DFT results

[r2SCAN+U+rVV10] KTiSn₂Cl₈ (space group P2/m): energy above the hull (EAH) = 71 meV per atom, calculated density = 2.96 g/cm³, formation enthalpy with spin-orbit coupling = -1.519 eV atom⁻¹
[r2SCAN shifted to the HSE06 gap with spin–orbit coupling] Sr₂CdBiAs (space group Cmc2₁): refractive index in the long-wavelength limit = 3.38, optical dielectric constant = 11.5, index of refraction n for 589 nm light = 4.02, long-wavelength birefringence = 0.149, refractive-index anisotropy at 589 nm = 0.284, direct absorption onset at α = 1 μm⁻¹ = 0.69 eV
[r2SCAN] ScHf₂Ru₃ (space group P-3m1): Vzz at the Sc nucleus = 0.05 ×10²¹ V/m², EFG asymmetry (Sc) = 0.00, Sc quadrupolar coupling constant CQ (absolute value) = 0.288 MHz, maximum scandium nuclear quadrupole resonance (NQR) frequency = 0.062 MHz
[r2SCAN] V4SiC3 (space group P63/mmc): ρλ along the worst axis = 13.1 ×10⁻¹⁶ Ω m²
[r2SCAN with spin–orbit coupling] C₁₆H₂₂F₄I₂N₂ (space group P-1): r2SCAN-calculated gap including spin-orbit effects = 3.84 eV
[r2SCAN] WMo₂Ga₈ (space group C2/m): absorptive part of the interband relative permittivity at 3 eV = 21, absorptive part of the interband relative permittivity at 5 eV = 21
[r2SCAN] V₂NiCu (space group P4/mmm): nearest-neighbour spacing d(Cu–Cu) = 2.53 Å, nearest-neighbour spacing d(Ni–Ni) = 2.53 Å, nearest-neighbour spacing d(V–V) = 2.53 Å
[r2SCAN] CaPdAs2 (space group Cmcm): As quadrupolar coupling constant CQ (absolute value) = 120 MHz, maximum arsenic nuclear quadrupole resonance (NQR) frequency = 61.5 MHz
[r2SCAN] ScPtSi2 (space group Cmcm): ΔHf = -0.90 eV atom⁻¹
[r2SCAN] La2NiIr4P3 (space group P-4m2): 5d-projected electron count per Ir site in the occupied bands = 7.9, mean energy of the filled iridium 5d states measured from the Fermi level = -3.58 eV, 3p-projected electron count per P site in the occupied bands = 3.5, mean energy of the filled phosphorus 3p states measured from the Fermi level = -5.28 eV
[r2SCAN] Ta₄NbIn (space group C2/m): Fermi-level DOS projected onto Ta 5d orbitals (per eV per Ta atom) = 0.75, Fermi-level DOS projected onto Nb 4d orbitals (per eV per Nb atom) = 0.53, Fermi-level DOS projected onto In 5s orbitals (per eV per In atom) = 0.025, Fermi-level DOS projected onto In 5p orbitals (per eV per In atom) = 0.19
[r2SCAN+rVV10 shifted to the HSE06 gap] RbSnSe₂S (space group P-1): refractive index in the long-wavelength limit = 2.42, optical dielectric constant = 5.87, index of refraction n for 589 nm light = 2.68, long-wavelength birefringence = 0.368, refractive-index anisotropy at 589 nm = 0.514, direct absorption onset at α = 1 μm⁻¹ = 2.28 eV
[r2SCAN] Rh₄Zn₂InSn (space group P4/mmm): avg. Bader vol. (Rh) = 17.1 Å3, avg. Bader vol. (Zn) = 11.1 Å3, avg. Bader vol. (In) = 14.1 Å3, avg. Bader vol. (Sn) = 14.5 Å3
[r2SCAN+rVV10] C₁₂H₈MnN₂O₄ (space group C2/c): avg. Bader vol. (N) = 14.4 Å3, avg. Bader vol. (H) = 5.3 Å3, avg. Bader vol. (Mn) = 10.5 Å3, avg. Bader vol. (C) = 9.6 Å3, avg. Bader vol. (O) = 15.5 Å3
[r2SCAN] Gd₃Cu₄Sn₄ (space group Immm): CIE 1976 lightness = 75, a* value = 1, b* (CIELAB color) = -1, chroma (C*ab) = 2
[r2SCAN] Nb₆Ir₇Al₁₆ (space group Fm-3m): g(EF) = 0.40 per eV per atom